tellurium (Pnnm)
functional: r²SCAN+rVV10
average Bader charge of Te: 0.00 e

AgCoScCl6 (P-31c)
functional: r²SCAN+U
total magnetic moment per atom: 0.00 Bohr magnetons per atom

Ag2HgSiSe3S (Cm)
functional: r²SCAN+rVV10
electron m* (∥ b): 0.13 m₀
electron effective mass m* along a direction tilted 20° from the reciprocal axis a*: 0.23 m₀
electron effective mass me* at 20° from c: 0.28 m₀

CuIrS2 (P21/m)
functional: r2SCAN meta-GGA
splitting of the top two valence bands: 0.15 eV

K3Fe2Cl9 (P-3m1)
functional: r²SCAN+U+rVV10
ΔE_hull: 2 meV atom⁻¹
calculated density: 2.66 g/cm^3

NaAg2IrCl6 (R-3)
functional: r2SCAN meta-GGA
Ag 4d orbital occupancy per atom: 9.9
occupied Ag 4d band center relative to the valence band maximum: -1.94 eV
Ir 5d orbital occupancy per atom: 7.4
occupied Ir 5d band center relative to the valence band maximum: -2.28 eV
Cl 3p orbital occupancy per atom: 5.5
occupied Cl 3p band center relative to the valence band maximum: -3.31 eV

BaCuAuP (P4/nmm)
functional: r2SCAN meta-GGA
atomic volume: 22.4 Å3/atom

La2NiPd3Al2 (P3m1)
functional: r2SCAN meta-GGA
⟨V_Bader⟩(La): 22.6 Å3
⟨V_Bader⟩(Ni): 19.9 Å3
⟨V_Bader⟩(Pd): 24.9 Å3
⟨V_Bader⟩(Al): 11.4 Å3

LaAl3H12 (R-3m)
functional: r2SCAN meta-GGA
electric field gradient (EFG) Vzz at lanthanum nuclei: 1.95 ×10²¹ V/m²
asymmetry parameter of the electric field gradient at La: 0.00
size of the La NMR quadrupolar coupling CQ: 9.72 MHz
highest zero-field quadrupole resonance frequency of the La nuclei: 2.08 MHz
electric field gradient (EFG) Vzz at aluminum nuclei: -5.76 ×10²¹ V/m²
asymmetry parameter of the electric field gradient at Al: 0.21

Na3Ce2AcS6 (C2/m)
functional: r²SCAN+rVV10
average Bader charge of Na: 0.87 e
average Bader charge of Ce: 1.87 e
average Bader charge of Ac: 2.04 e
average Bader charge of S: -1.40 e

CsKSiSe2S (C2/m)
functional: r²SCAN+rVV10
Si–S nearest-neighbor distance: 2.21 angstrom
Si–Se nearest-neighbor distance: 2.21 angstrom
K–Se nearest-neighbor distance: 3.25 angstrom
Cs–Se nearest-neighbor distance: 3.56 angstrom

Rb3MnSc3Te8 (R-3m)
functional: r²SCAN+rVV10
average Bader charge of Rb: 0.78 e
average Bader charge of Mn: 0.97 e
average Bader charge of Sc: 1.70 e
average Bader charge of Te: -1.05 e

La4PdS7 (C2/m)
functional: r2SCAN meta-GGA
centre of gravity of the occupied S 3p states with respect to the Fermi energy: -1.99 eV

Sr2BiFeO6 (I4/m)
functional: r²SCAN+U
total magnetic moment per atom: 0.00 Bohr magnetons per atom

FePd2Pt6 (P42/mnm)
functional: r2SCAN meta-GGA
Pd–Pt nearest-neighbor distance: 2.70 angstrom
Fe–Pt nearest-neighbor distance: 2.72 angstrom
first-neighbor distance r(Pt–Pt): 2.73 angstrom

C8H8Cu2N8 (P2_1/c)
functional: r²SCAN with spin–orbit coupling
spin splitting of the valence band: 0.00 meV
valence-band spin-splitting coefficient α: 0.00 eV Å
spin splitting of the conduction band: 0.00 meV
conduction-band spin-splitting coefficient α: 0.00 eV Å